Crystal & Space group & Theory & Mean atomic volume [Å³/atom] \\
\hline
In$_2$GaAl$_2$P$_5$ & Cm & PBEsol & 22.2 \\